First-principles data

Q: What does r²SCAN+rVV10 with HSE06 band edges give for Ba₂ZrO₄(110) grown on Si₂N₂O(110)?
A: The valence-band edge of Ba₂ZrO₄ above that of Si₂N₂O is 0.380 eV and the conduction-band edge of Ba₂ZrO₄ above that of Si₂N₂O is -1.66 eV.

Task: estimate the r²SCAN+rVV10 with HSE06 band edges result for Fm-3m Li2O(111) on P63/mmc MoTe2(0001), fit 2.
Answer: valence-band edge of Li₂O above that of MoTe₂ -0.0511 eV and conduction-band edge of Li₂O above that of MoTe₂ 5.41 eV

Task: estimate the r²SCAN+rVV10 with HSE06 band edges result for hexagonal MoTe₂(0001) grown on tetragonal HfO₂(001), fit 2.
Answer: valence-band edge of MoTe₂ above that of HfO₂ 3.79 eV and conduction-band edge of MoTe₂ above that of HfO₂ -1.31 eV

Q: What does r²SCAN+rVV10 with HSE06 band edges give for CuInS₂(110) grown on NdAlO₃(10-14) (remark: 4f levels left out)?
A: The valence-band edge of CuInS₂ above that of NdAlO₃ is 3.01 eV and the conduction-band edge of CuInS₂ above that of NdAlO₃ is -1.48 eV.

Task: estimate the r²SCAN+rVV10 with HSE06 band edges result for AgInSe₂(101) grown on RbNdS₂(0001) (remark: 4f levels left out).
Answer: valence-band edge of AgInSe₂ above that of RbNdS₂ -0.923 eV and conduction-band edge of AgInSe₂ above that of RbNdS₂ -3.12 eV

Task: estimate the r²SCAN+rVV10 with HSE06 band edges result for P-421m BaS3(001) on Fm-3m RbBr(100).
Answer: valence-band edge of BaS₃ above that of RbBr 0.0797 eV and conduction-band edge of BaS₃ above that of RbBr -2.83 eV

Q: What does r²SCAN+rVV10 with HSE06 band edges give for trigonal La₂O₃(0001) grown on orthorhombic BaTiO₃(100)?
A: The valence-band edge of La₂O₃ above that of BaTiO₃ is -0.248 eV and the conduction-band edge of La₂O₃ above that of BaTiO₃ is 1.51 eV.

Task: estimate the r²SCAN+rVV10 with HSE06 band edges result for AlGaAs₂(100) [zincblende (110)] grown on CeO₂(110).
Answer: valence-band edge of AlGaAs₂ above that of CeO₂ 2.56 eV and conduction-band edge of AlGaAs₂ above that of CeO₂ 0.831 eV